DFT results

Crystal; Case; Theory; Remark; Result
sublimation 1/2 Al2(OSiMe3)2H4(s) → AlC3H11OSi(g); molecular crystal, space group C2/c, Z = 2 in the primitive cell; r2SCAN-D4//rev-vdW-DF2; the same calculation in rev-vdW-DF2 missed its lab check on differences between like compounds; "static sublimation energy (no vibrations) 185.9 kJ/mol; sublimation enthalpy at 298 K (estimated as the static energy minus 2RT) 180.9 kJ/mol"
the sublimation Ti2(OiPr)6Cl2(s) → Ti2(OiPr)6Cl2(g); molecular crystal, space group P43212, 4 formula units per primitive cell; rev-vdW-DF2; "this method missed its lab check on differences between like compounds; this functional's sublimation energies depend on the pseudopotentials"; "static sublimation energy (no vibrations) 138.4 kJ/mol; sublimation enthalpy at 298 K 135.4 kJ/mol; energy to separate the crystal into unrelaxed molecules 145.3 kJ/mol; energy change of a free molecule on relaxing from its shape in the crystal -6.9 kJ/mol"
the sublimation Zn4(OCH2tBu)4(Et)4(s) → Zn4(OCH2tBu)4(Et)4(g); molecular crystal, space group P42/n, 2 formula units per primitive cell; r2SCAN+rVV10//rev-vdW-DF2; the same calculation in rev-vdW-DF2 missed its lab check on differences between like compounds; "static sublimation energy (no vibrations) 181.6 kJ/mol; sublimation enthalpy at 298 K 179.8 kJ/mol"
solid In(CH2SiMe3)3 (CH2SiMe3 has SMILES C[Si](C)(C)[CH2-]); molecular crystal, space group P-1, Z = 2 in the primitive cell; r2SCAN+rVV10//rev-vdW-DF2; the same calculation in rev-vdW-DF2 missed its lab check on differences between like compounds; "static sublimation energy (no vibrations) 124.6 kJ/mol; sublimation enthalpy at 298 K 119.3 kJ/mol"
sublimation Mg2(dmamp)2(acac)2(s) → Mg2(dmamp)2(acac)2(g); 1 formula unit per primitive cell of the P-1 molecular crystal; rev-vdW-DF2; "this method missed its lab check on differences between like compounds; this functional's sublimation energies depend on the pseudopotentials"; "static sublimation energy (no vibrations) 150.5 kJ/mol; sublimation enthalpy at 298 K 145.5 kJ/mol; energy to separate the crystal into unrelaxed molecules 161.5 kJ/mol; energy change of a free molecule on relaxing from its shape in the crystal -11.0 kJ/mol"
solid In(C4H10NO)(Me)2 (C4H10NO has SMILES CNCCC[O-]); molecular crystal, space group P21, 2 formula units per primitive cell, hypothetical packing copied from the Ga analogue; r2SCAN+rVV10//rev-vdW-DF2; "the same calculation in rev-vdW-DF2 missed its lab check on differences between like compounds; the real compound may be bridged, and far less volatile"; "static sublimation energy (no vibrations) 127.7 kJ/mol; sublimation enthalpy at 298 K 121.4 kJ/mol"
solid In(C5H7O3)3 (C5H7O3 has SMILES COC(=O)C=C(C)[O-]); molecular crystal, space group P-1, Z = 2 in the primitive cell, hypothetical structure based on the Al analogue; PBE0-D4//rev-vdW-DF2; the same calculation in rev-vdW-DF2 missed its lab check on differences between like compounds; "static sublimation energy (no vibrations) 129.2 kJ/mol; sublimation enthalpy at 298 K (estimated as the static energy minus 2RT) 124.2 kJ/mol; D4 dispersion part of the static sublimation energy 135.0 kJ/mol"
solid Zr(C14H24N)(C7H7) (C14H24N has SMILES Cc1c(C(C)(C)C)[n-]c(C(C)(C)C)c1C, C7H7 has SMILES C1=CC=C[CH-]C=C1); crystal of discrete molecules, P212121, 4 f.u. per primitive cell; r2SCAN-D4//rev-vdW-DF2; the same calculation in rev-vdW-DF2 missed its lab check on differences between like compounds; "static sublimation energy (no vibrations) 109.4 kJ/mol; sublimation enthalpy at 298 K (estimated as the static energy minus 2RT) 104.5 kJ/mol; D4 dispersion part of the static sublimation energy 75.1 kJ/mol"